Computed values

| Crystal | Functional | Remark | log10 k at 100 °C (high-pressure limit, k in cm³ molecule⁻¹ s⁻¹) | log10 k at 200 °C (high-pressure limit, k in cm³ molecule⁻¹ s⁻¹) | log10 k at 300 °C (high-pressure limit, k in cm³ molecule⁻¹ s⁻¹) | log10 k at 400 °C (high-pressure limit, k in cm³ molecule⁻¹ s⁻¹) |
|---|---|---|---|---|---|---|
| gas-phase ligand-exchange reaction RhCl(PF₃)₂ + Si₂H₆ → RhH(PF₃)₂ + SiH₃SiH₂Cl | transition-state theory with Eckart tunneling on PW6B95-D3(BJ)//ωB97X-D3(BJ) | not checked against measurements; overstated, as the saddle lies below the reactants; the pair may be trapped as a complex | -10.1 | -9.8 | -9.9 | -10.4 |